transition-state theory on HSE06-D3(BJ)//r2SCAN+rVV10 predicts that the reaction [CH3O3S]* + MoCl5 → Cl* + [CH3O3S]MoCl4 at a full inhibitor layer of methanesulfonic acid (bound by MeSO3H + OH* → CH3SO3* + H2O; 3.4 per nm²), less one molecule per cell, on amorphous SiO2 film surface with an areal OH density of 4.1/nm² (supercell area 1.45 nm², p_gas = 10 Pa) (remark: not checked against measurements; a higher saddle may lie on the way; from a constrained structure, not a true saddle; one patch of a glass that a learned potential made; the slab has a lower form; with estimated vibrations) has a Arrhenius activation energy of the reaction from the adsorbed state (400 °C) of 1.52 eV, a log10 of the rate constant of the reaction from the adsorbed state in s⁻¹ (400 °C) of 1.8, a log10 of the reverse rate constant in s⁻¹ (400 °C) of 7.1 and a log10 of the reaction probability per collision (400 °C) of -9.0.